Simulation summary

formula & system & functional & remark & result \\
\hline
indium gallium oxide (amorphous, 1 In per 1 Ga) & In atom (bonded to 5 O; 3.60 Å from the defect) at interstitial H (charge -1; as H on metal; nearest metals In at 1.8 Å, In at 2.1 Å, Ga at 2.7 Å, In at 3.2 Å and Ga at 3.4 Å) & HSE06 on r²SCAN geometries & such values missed their lab check, which had only other elements; a learned potential made the glass; usually not the lowest form at this charge; includes a lasting rearrangement of the glass & ¹¹⁵In quadrupolar coupling constant C_Q 208 MHz \\
indium zinc oxide (amorphous, 1 In per 1 Zn) & In atom (bonded to 5 O and 1 H; to 6 O without the defect; 2.44 Å from the defect) at an O vacancy with one H 4.2 Å away (charge +1; as H on metal; the missing O was bonded to 3 In and 1 Zn; the metals nearest to the vacant site are In at 2.0 Å, In at 2.3 Å, In at 2.5 Å, Zn at 2.6 Å and Zn at 2.6 Å) & HSE06 on r²SCAN geometries & such values missed their lab check, which had only other elements; a learned potential made the glass & ¹¹⁵In quadrupolar coupling constant C_Q -376 MHz \\
amorphous In2O3 & In atom (bonded to 6 O; to 5 O without the defect; 3.45 Å from the defect) at an O vacancy (charge +2; the missing O was bonded to 3 In; nearest metals In at 2.2 Å, In at 2.3 Å, In at 2.4 Å, In at 3.1 Å and In at 3.2 Å) & r2SCAN & such values missed their lab check, which had only other elements; a learned potential made the glass & ¹¹⁵In quadrupolar coupling constant C_Q 256 MHz; η_Q 0.18 \\
amorphous oxide with a metal composition of In:Ga:Zn = 3:2:1 & In atom (bonded to 6 O; 3.16 Å from the defect) at an O vacancy (charge 0; the missing O was bonded to 1 Ga and 3 Zn; nearest metals Zn at 1.6 Å, Ga at 1.7 Å, Zn at 2.3 Å, Zn at 2.5 Å and In at 3.2 Å) & r2SCAN & such values missed their lab check, which had only other elements; a learned potential made the glass & ¹¹⁵In quadrupolar coupling constant C_Q 196 MHz; η_Q 0.87 \\
amorphous In-Zn oxide (In:Zn = 2:1) & In atom (bonded to 5 O; 3.92 Å from the defect) at interstitial H (charge +1; as a hydroxyl; nearest metals In at 2.6 Å, In at 2.6 Å, In at 2.9 Å, In at 3.4 Å and In at 3.5 Å) & r2SCAN & such values missed their lab check, which had only other elements; a learned potential made the glass & ¹¹⁵In quadrupolar coupling constant C_Q 249 MHz; η_Q 0.33 \\
amorphous oxide with a metal composition of In:Ga:Zn = 1:4:1 & In atom (bonded to 6 O; 3.01 Å from the defect) at interstitial H (charge -1; as a hydroxyl; nearest metals Ga at 2.5 Å, Zn at 2.7 Å, In at 2.7 Å, Ga at 3.0 Å and In at 3.0 Å) & r2SCAN & such values missed their lab check, which had only other elements; a learned potential made the glass; it may ionize in a larger cell; metals trap two of the electrons, and in HSE06 such forms are almost never as stable as charge +1; includes a lasting rearrangement of the glass & ¹¹⁵In quadrupolar coupling constant C_Q 243 MHz; η_Q 0.32 \\
indium gallium oxide (amorphous, 2 In per 1 Ga) & In atom (bonded to 5 O at 2.09 to 2.17 Å), defect-free, quenched sample 5 & HSE06 on r²SCAN geometries & such values missed their lab check, which had only other elements; a learned potential made the glass & ¹¹⁵In quadrupolar coupling constant C_Q -157 MHz \\
amorphous oxide with a metal composition of In:Ga:Zn = 1:2:1 & In atom (bonded to 6 O; 2.66 Å from the defect) at an O vacancy with two H 2.2 and 4.7 Å away (charge +2; as one H on metal and a hydroxyl; the missing O was bonded to 2 In, 1 Ga and 1 Zn; the metals nearest to the vacant site are Zn at 2.0 Å, Ga at 2.1 Å, In at 2.5 Å, In at 2.9 Å and Ga at 3.2 Å) & LAK on r²SCAN geometries & such values missed their lab check, which had only other elements; a learned potential made the glass & ¹¹⁵In quadrupolar coupling constant C_Q 163 MHz \\
amorphous oxide with a metal composition of In:Ga:Zn = 4:1:1 & In atom (bonded to 6 O; 2.65 Å from the defect) at interstitial H (charge -1; as a hydroxyl; nearest metals Zn at 2.4 Å, In at 2.7 Å, In at 3.1 Å, Ga at 3.1 Å and Ga at 3.2 Å) & r2SCAN & such values missed their lab check, which had only other elements; a learned potential made the glass; it may ionize in a larger cell; metals trap two of the electrons, and in HSE06 such forms are almost never as stable as charge +1; includes a lasting rearrangement of the glass & ¹¹⁵In quadrupolar coupling constant C_Q 144 MHz; η_Q 0.06 \\
amorphous In-Ga-Zn oxide (In:Ga:Zn = 5:1:6) & In atom (bonded to 5 O; 3.41 Å from the defect) at interstitial H (charge -1; as H on metal; nearest metals Zn at 1.6 Å, Zn at 1.9 Å, In at 2.0 Å, Zn at 2.2 Å and In at 3.4 Å) & r2SCAN & such values missed their lab check, which had only other elements; a learned potential made the glass; usually not the lowest form at this charge & ¹¹⁵In quadrupolar coupling constant C_Q 171 MHz; η_Q 0.31 \\
amorphous oxide with a metal composition of In:Ga:Zn = 3:1:2 & In atom (bonded to 6 O; 2.68 Å from the defect) at interstitial H (charge +1; as a hydroxyl; nearest metals Ga at 2.3 Å, In at 2.7 Å, In at 2.7 Å, In at 2.9 Å and In at 2.9 Å) & HSE06 on r²SCAN geometries & such values missed their lab check, which had only other elements; a learned potential made the glass; includes a lasting rearrangement of the glass & ¹¹⁵In quadrupolar coupling constant C_Q 215 MHz \\
indium gallium oxide (amorphous, 1 In per 2 Ga) & In atom (bonded to 5 O and 1 H; to 5 O without the defect; 1.86 Å from the defect) at interstitial H (charge -1; as H on metal; nearest metals In at 1.8 Å, In at 1.9 Å, Ga at 2.6 Å, Ga at 3.0 Å and Ga at 3.1 Å) & HSE06 on r²SCAN geometries & such values missed their lab check, which had only other elements; a learned potential made the glass; usually not the lowest form at this charge; includes a lasting rearrangement of the glass & ¹¹⁵In quadrupolar coupling constant C_Q 234 MHz \\
amorphous In-Ga-Zn oxide (In:Ga:Zn = 3:1:1) & In atom (bonded to 6 O; 3.75 Å from the defect) at an O vacancy holding one H (charge +1; as H on metal; the missing O was bonded to 2 In and 2 Zn; nearest metals Zn at 1.9 Å, Zn at 1.9 Å, In at 2.1 Å, In at 2.5 Å and Zn at 3.7 Å) & r2SCAN & such values missed their lab check, which had only other elements; a learned potential made the glass; the sign means little, as η is near 1 & ¹¹⁵In quadrupolar coupling constant C_Q 102 MHz; η_Q 0.91 \\
amorphous In-Ga-Zn oxide (In:Ga:Zn = 5:1:3) & In atom (bonded to 5 O at 2.04 to 2.38 Å), defect-free, quenched sample 5 & HSE06 on r²SCAN geometries & such values missed their lab check, which had only other elements; a learned potential made the glass & ¹¹⁵In quadrupolar coupling constant C_Q 202 MHz \\
amorphous In-Zn oxide (In:Zn = 5:1) & In atom (bonded to 6 O; 2.71 Å from the defect) at interstitial H (charge +1; as a hydroxyl; nearest metals Zn at 2.4 Å, In at 2.6 Å, In at 2.7 Å, In at 3.0 Å and In at 3.1 Å) & HSE06 on r²SCAN geometries & such values missed their lab check, which had only other elements; a learned potential made the glass & ¹¹⁵In quadrupolar coupling constant C_Q 202 MHz \\
indium zinc oxide (amorphous, 1 In per 3 Zn) & In atom (bonded to 5 O; 3.69 Å from the defect) (the higher in coupling of 2 such) at an O vacancy with one H 3.9 Å away (charge -1; as H on metal; the missing O was bonded to 1 In and 3 Zn; the metals nearest to the vacant site are Zn at 1.5 Å, Zn at 1.7 Å, Zn at 1.8 Å, Zn at 2.6 Å and Zn at 2.9 Å) & LAK on r²SCAN geometries & such values missed their lab check, which had only other elements; a learned potential made the glass; metals trap two of the electrons, and in HSE06 such forms are almost never as stable as charge +1 & ¹¹⁵In quadrupolar coupling constant C_Q 273 MHz \\